Computed values

- gaseous Cr(OAc)3, name: tris(acetato)chromium: binary-encounter-Bethe (BEB) theory on G0W0 levels//ωB97X-D3(BJ) (remark: not checked against measurements) total electron-impact ionization cross section at 100 eV 26.7 Å², total electron-impact ionization cross section at 200 eV 22.7 Å², total electron-impact ionization cross section at 500 eV 14.1 Å², total electron-impact ionization cross section at 1000 eV 8.75 Å²